First-principles data

According to PBEsol, fluorine atoms randomly occupying ruthenium lattice sites in Al1 Ru1 in Pm-3m (defect-to-lattice-site ratio 2.8:100, corresponding to 6% of the ruthenium positions) (remark: many defects may have changed form on relaxing) has a shortest distance from F to the nearest F of 2.30 Å, a shortest distance from F to the nearest Ru of 2.33 Å, a shortest distance from F to the nearest Al of 1.90 Å, a shortest distance from Ru to the nearest Ru of 2.84 Å, a shortest distance from Ru to the nearest Al of 2.50 Å and a shortest distance from Al to the nearest Al of 2.79 Å.